Crystal & Symmetry & System & Functional & Remark & Result \\
\hline
Ir(111), with a quarter layer of O in fcc hollows (2×2) & - & O atom (bonded to C, and to Ir of the surface) of intact adsorbed acetone, coverage 0.98 per nm² & r²SCAN on r²SCAN+rVV10 geometries & - & ground-state q$_{Bader}$(O) -1.14 e; O Bader charge (core-hole state, incl. hole charge) -0.73 e; Bader electrons gained by the adsorbate upon core-hole creation (overestimates the charge transfer) 0.71 \\
the gas-phase dissociation Ni(CO)(PMe3) → Ni(CO) + PMe3 & - & - & B2GP-PLYP-D3(BJ)//ωB97X-D3(BJ) & not checked against measurements & bond dissociation energy at 0 K 2.19 eV \\
the gas-phase dissociative ionization e⁻ + Bi(OH) → Bi⁺ + OH + 2 e⁻ & - & - & CCSD(T)//ωB97X-D3(BJ) & not checked against measurements; an atom's spin-orbit lowering may be too small & thermochemical threshold at 0 K 9.98 eV \\
the gas-phase dissociative ionization e⁻ + WFCl → WCl⁺ + F + 2 e⁻ & - & - & r²SCAN-D4//ωB97X-D3(BJ) & not checked against measurements; a ground state's spin is unsure & thermochemical threshold at 0 K 13.64 eV \\
initially bare Cu(111), after adsorbing 1.5 N per nm² & - & reaction N(g) → N(surface), 0.66 nm² cell & RPBE//r²SCAN+rVV10 & r2SCAN+rVV10 missed its lab check & average reaction energy from zero to this coverage -3.18 eV \\
gaseous RuH(OOSi(OSiH3)3)(C2H5)Cp(CO) & - & - & ωB97X-D3(BJ) & a species has a lower, rearranged form & μ$_{tot}$ 5.85 D \\
H$_3$PO$_4$-mediated aqueous-phase hydrolysis of the Si–N linkage in Si(OH)-NH at one vertex of a cage-like silicon nitride cluster, Si$_4$(NH)$_6$, carrying H at its other vertices & - & 3 additional explicit water molecules, 1 M etchant, associative mechanism & r²SCAN-D4/SMD//B3LYP-D4 & this method missed its lab check & Gibbs energy ΔG at 25 °C of the third intermediate (an adduct) referenced to infinitely separated reactants -19.9 kJ mol⁻¹; free energy of TS4 (2 hydrogen transfers) relative to the isolated reactants at 25 °C -25.2 kJ mol⁻¹; G(INT4, adduct) − G(separated reactants) at 25 °C -31.8 kJ mol⁻¹; Gibbs free energy of the fifth intermediate (adduct) relative to the separated reactants at 25 °C -23.8 kJ mol⁻¹; Gibbs energy ΔG of the post-reactive complex relative to the reactants at infinite separation (25 °C) -117.9 kJ mol⁻¹ \\
Si(111), with one OH on each top Si atom & - & reaction O-H* + SiMe3(NMe2) → O-SiMe3* + HNMe2 (first ligand exchange), 1.15 nm² cell & RPBE//r²SCAN+rVV10 & r2SCAN+rVV10 missed its lab check on barriers & surface reaction barrier from the adsorbed reactant, E$_{act}$ 0.90 eV; E$_{TS}$ relative to separated reactants 1.07 eV; reverse activation energy from the adsorbed products 1.28 eV; energetic span δE, max(E$_j$ − E$_i$) with state j after state i, desorption included 1.26 eV \\
OH-terminated amorphous HfO$_2$ (6.7 OH nm⁻²) & - & reaction HfCl4 → HfCl3* + Cl* at a full inhibitor layer of HCOOH (bound by HCOOH + OH* → CHO2* + H2O; 6.7 per nm²), less one molecule per cell,, slab cell with a surface area of 1.19 nm² & ωB97M-V//r²SCAN+rVV10 & not checked against measurements; one patch of a glass that a learned potential made; other bonds change too & ΔE, separated reactants → adsorbed products -2.03 eV \\
regular Si-O bond near the interface of monoclinic HfO2(001) on amorphous SiO2 & - & 0.6 Å into the amorphous SiO2 from interface 1, total charge 0, reaction: Si-O + H2O → Si-OH + H-O & HISS & one path at one site in one model; the bonds that change differ from those named; not checked against measurements & barrier for the forward reaction 1.71 eV; reverse reaction barrier 1.59 eV; reaction energy (negative = exothermic) 0.11 eV \\
one Mo atom on free-standing graphene with a six-atom hole (one ring) whose 6 rim atoms each carry one F & - & at the transition state for passing through & r²SCAN+rVV10 & the highest hop lies on one face, not in the crossing & magnitude of z relative to the sheet midplane 1.91 Å; Bader charge of Mo 1.00 e; Hirshfeld magnetic moment of Mo 3.41 μ_B; total spin moment of the cell 4 μ_B; shortest Mo-C distance 2.04 Å; shortest Mo-F distance 2.09 Å \\
gas-phase reaction Hf(MeCp)2(CH3)2 + cyclo[OSiH2OSiH2OSiH2] → Hf(OSiH2OSiH2OSiH2CH3)(MeCp)2(CH3) & - & second reactant: a molecular model of a siloxane ring of three Si; surface modeled: silica & r²SCAN-D4//ωB97X-D3(BJ) & not checked against measurements & enthalpy of the singlet transition state relative to the separated reactants at 298 K 76.6 kJ mol⁻¹ \\
CO on O-precovered Mo(110) (6.2 O/nm²) & - & lateral cell area: 1.12 nm² & RPBE//rev-vdW-DF2 & the same calculation in rev-vdW-DF2 missed its lab check on clean surfaces & E$_{ad}$ (negative = bound) -1.22 eV; coverage-induced change in adsorption energy from the clean surface (positive if weaker) 0.23 eV \\
low-cristobalite SiO$_2$ (101) facet terminated by single silanols at 4.9/nm² & - & C atom (in C4H9AlO; bonded to 3 H and C; one of 2 alike) of the adsorbed product of the step O-AlMe(OiPr)* + H → O-Al(OiPr)(CH2)* + H2 (earlier: AlMe2(OiPr) monomer binds at O-H and loses Me as CH4), surface concentration Γ = 0.61 nm⁻² & HSE06 ΔSCF on r²SCAN+rVV10 geometries & its lab check passed, but had no case like this; the product may have lower forms & C 1s XPS binding energy referred to the vacuum level of the surface before adsorption and calibrated to a single measured peak 289.91 eV \\
zincblende SiGe & - & Ni substituting for Si (NiSi), alloy with ordered site occupancy, spin-only moment 1 μ_B at charge state -1, 2 μ_B at charge state -2 & DD-r²SCAN + one-dimensional multiphonon theory with HSE06 coupling & the spin is unsure; the carrier changes its orbital on the way; other routes probably dominate; such values missed their lab check badly, and real capture can be far faster & σ$_n$ (direct multiphonon, 300 K, q = -1) 5.2e-20 cm² \\
amorphous InGaZnO4 & - & O atom (bonded to 1 In and 3 Zn; 4.00 Å from the defect) at an O vacancy holding one H (charge +1; as H on metal; the missing O was bonded to 1 Ga and 2 Zn; nearest metals Ga at 1.7 Å, Zn at 2.2 Å, Zn at 2.3 Å, Ga at 3.2 Å and Ga at 3.4 Å) & DFT (r2SCAN) & not checked against measurements; a learned potential made the glass; without the cell's charged background, about 0.2 eV higher per unit of positive charge; with the core hole its sign may differ & ΔE$_B$(O 1s, initial state) with respect to the pristine-film O average 0.12 eV; initial-state ΔBE(O 1s) vs. the same atom without the defect 0.02 eV \\
bare (110) face of tungsten & - & reaction Hf(OtBu)4 → C16H35HfO4* + H* (by C-H scission; Hf(OtBu)4 = tetrakis(tert-butoxo)hafnium) at a full inhibitor layer of ethanol (bound by EtOH → C2H5O* + ½ H2; 6.7 per nm²), 10 Pa gas pressure, 1.48 nm² cell & transition-state theory on optB88-vdW//r²SCAN+rVV10 & not checked against measurements; a product has no bond to the surface, and might desorb; an unconfirmed saddle; assumes that the H is carried off; with estimated vibrations & lg(r$_{net}$ / s⁻¹) per site, competing pathways excluded, T = 150 °C -25.5; lg(r$_{net}$ / s⁻¹) per site, competing pathways excluded, T = 250 °C -22.1; lg(r$_{net}$ / s⁻¹) per site, competing pathways excluded, T = 350 °C -19.7 \\
isolated neutral Zn–Rh atom pair & - & lowest-energy state found, zero impact parameter, as a function of c.m. collision energy & scalar-relativistic MP2 & not checked against measurements & distance of closest approach at 1 eV 1.826 Å; distance of closest approach at 3 eV 1.726 Å; distance of closest approach at 10 eV 1.545 Å; distance of closest approach at 30 eV 1.324 Å; distance of closest approach at 100 eV 1.067 Å; distance of closest approach at 300 eV 0.834 Å \\
Ta & Im-3m & substitutional Cd (CdTa) & DFT (r2SCAN) & - & ΔV$_{rel}$, 216-site supercell 1.7 Å³; shortest defect–Ta distance 2.94 Å; QTAIM charge of the Cd defect atom -0.72 e \\
gas-phase reaction WCl5 + Si(NH2)4 → W(NH2)Cl4 + SiCl(NH2)3 & - & second reactant: a molecular model of an amino group; surface modeled: silicon nitride & ωB97X-D3(BJ) & another of the model's groups binds in the highest saddle, which may lie too low & entropy of activation at 298 K with respect to the free reactants (doublet channel, 1 bar standard state) -205.5 J/(mol K); vibrational zero-point component of Δ‡H on the doublet PES referenced to the separated reactants 18.2 kJ mol⁻¹ \\
one Cs atom on free-standing monolayer h-BN with a six-atom hole (one ring) whose 6 rim atoms each carry one H & - & - & r²SCAN+rVV10 & not checked against measurements & permeation barrier across the sheet, referenced to the landing site 2.63 eV \\
Sc-doped polar orthorhombic Hf$_{0.5}$Zr$_{0.5}$O$_2$ (Pca2₁) with Sc on 12.5% of cation sites and charge-compensating vacancies on 3.12% of O sites & - & (111) thin film under -2% biaxial strain, one quasirandom Hf$_{14}$Zr$_{14}$Sc$_4$O$_{62}$ supercell & DFT (r2SCAN) & not checked against measurements; the polar phase is strongly distorted & mean static relative permittivity at constant strain 32.5; clamped out-of-plane dielectric constant of the film (static) 33.7; mean high-frequency relative permittivity 4.80; static dielectric constant for E ∥ a (long axis), clamped cell 21.3; static dielectric constant along b at fixed strain 26.8; static dielectric tensor component ε$_{33}$ at fixed strain, with 3 along the polar axis c 49.3 \\
elementary step NbH$_2$* + * → NbH* + H* on NbSi$_2$(10-12) with Si termination & - & - & rev-vdW-DF2 & this method puts whole depositions too far uphill; the surface itself rearranges & reaction energy at infinite separation of the adsorbed species 0.04 eV \\
V_O with 2 added H near the a-Al$_2$O$_3$/a-InGaZnO$_4$ interface & - & 2.0 Å from interface 2 on the amorphous Al$_2$O$_3$ side & HISS & one site in one model; shallow levels aren't counted; the passivant doesn't stay bonded at the defect; includes a wider rearrangement of the stack; its depth differs with its charge & stable defect charge at E$_F$ − E$_V$ = 0, with E$_V$ that of a-InGaZnO$_4$ 4 e; stable charge state with the Fermi level at the conduction band minimum of a-InGaZnO$_4$ 2 e \\
Ru & P6$_3$/mmc & adsorbed atomic Cl on the (0001) surface, Cl coordinated to 2 edge Ru at the A step (close-packed, square microfacet) of the unreconstructed stepped (01-19) surface, 10.5 Å mean terrace width, A/B steps alternating, 1 Cl every 8.1 Å along the step & RPBE on rescaled PBEsol geometries & not checked against measurements & E − E(most stable terrace site) -0.37 eV \\
product complex of the gas-phase reaction Ti(N(CH3)2)4 + Si(OH)(NH2)3 → Ti(OSi(NH2)3)(N(CH3)2)3 + HN(CH3)2 & - & singlet; second reactant: a molecular model of a silanol on nitride; surface modeled: silicon nitride & PW6B95-D3(BJ)//ωB97X-D3(BJ) & not checked against measurements & enthalpy change from the free reactants at 298 K -124.0 kJ mol⁻¹ \\
Na adatom defect on a suspended 1T-SnS$_2$ monolayer & - & - & hybrid DFT (HSE06) & a shallow level, mostly set by the cell's size; depends on the cell's size; such values missed their lab check & (+1/0) thermodynamic transition level above the valence band edge 2.10 eV; (+1/0) thermodynamic transition level below the conduction band edge 0.42 eV; vacuum-aligned ε(+1/0) -5.34 eV \\
AlN(0001) with NH$_3$ adsorbed on a quarter of the first-layer Al atoms and NH$_2$ on all the others & - & Cl atom (bonded to Al; accepting an H bond from N) of intact adsorbed AlMe2Cl, surface concentration Γ = 1.00 nm⁻² & r²SCAN+rVV10 & the slab has an unscreened polarization field & length of the Cl–Al bond 2.20 Å; accepted H-bond length (H···acceptor, N donor) 2.42 Å; height relative to the topmost heavy atom of the surface before adsorption 2.8 Å \\
tetragonal (P42/nmc) HfO$_2$ doped with 6.25 at.% Si (cation basis) & - & coherent with the (111) plane of the polar phase at -2% biaxial strain, in its own most stable orientation, one SQS supercell (Hf$_{30}$Si$_2$O$_{64}$) & r²SCAN+rVV10 & the tetragonal cell is distorted, and is tetragonal only on average & effective coordination number of silicon 4.0; d$_{mean}$(Si), bond length 1.668 Å; effective coordination number of hafnium 6.4; d$_{mean}$(Hf), bond length 2.121 Å; effective coordination number of oxygen 3.0; d$_{mean}$(O), bond length 2.064 Å \\
clean Si(001)-2×1, calculated in a cell of four dimers & - & neutral C atom on Si's site, lateral cell size 1.18 nm² & RPBE//r²SCAN+rVV10 & r2SCAN+rVV10 missed its lab check & segregation energy from the ninth atomic layer to the top atomic layer (negative if favourable) -0.72 eV; segregation energy from the ninth atomic layer to the second atomic layer (negative if favourable) -0.18 eV; segregation energy from the ninth atomic layer to the third atomic layer (between the dimer rows) (negative if favourable) 0.43 eV; segregation energy from the ninth atomic layer to the third atomic layer (under a dimer row) (negative if favourable) -0.65 eV; segregation energy from the ninth atomic layer to the fourth atomic layer (between the dimer rows) (negative if favourable) 0.34 eV; segregation energy from the ninth atomic layer to the fourth atomic layer (under a dimer row) (negative if favourable) -0.60 eV \\
wurtzite ZnO with 25% Be on the cation sublattice & - & (0001) thin film under +3% biaxial strain, one quasirandom Zn$_{36}$Be$_{12}$O$_{48}$ supercell, monodomain state & DFT (r2SCAN) & not checked against measurements & elastic stiffness coefficient c11 (Voigt notation) 217 GPa; elastic stiffness coefficient c12 (Voigt notation) 104 GPa; elastic stiffness coefficient c13 (Voigt notation) 104 GPa; elastic stiffness coefficient c33 (Voigt notation) 199 GPa; elastic stiffness coefficient c44 (Voigt notation) 58 GPa \\
adlayer of 1,5-cyclooctadiene on the Rh(111) surface & - & 1.01 nm² cell, cod: 1,5-cyclooctadiene & rev-vdW-DF2 & at best metastable in rev-vdW-DF2; a forced packing, past saturation & work function at a coverage of 5.0 per nm² 3.98 eV; average Bader charge per adsorbate at a coverage of 5.0 nm⁻² -0.18 e \\